{"compound": "AlSb (F-43m) with a substitutional tin concentration of 1.1×10²¹ cm⁻³ (6.25% of the aluminum sublattice)", "system": "periodic impurity array (q = 0), undoped r2SCAN+rVV10 latt. params., w/o SOC", "method": "TASK on r²SCAN geometries", "remark": "not checked against measurements", "total spin moment per impurity [μ_B]": 0.80, "spin magnetic moment at the Sn site [μ_B]": 0.09, "magnetization on the sites adjacent to Sn [μ_B]": 0.33}
{"compound": "4H-SiC (space group P6₃mc) in which Be replaces 6.25% of the C atoms (3.0×10²¹ cm⁻³)", "system": "neutral dopant in a periodic supercell, quasi-cubic site with 4 Si neighbors, undoped r2SCAN lattice parameters, 3m site symmetry, without SOC", "method": "DFT-r2SCAN", "remark": "not checked against measurements; another form is close in energy, and other methods may prefer it; the moment in the relaxation may come from a coarse k-mesh", "total spin moment per impurity [μ_B]": 0.27}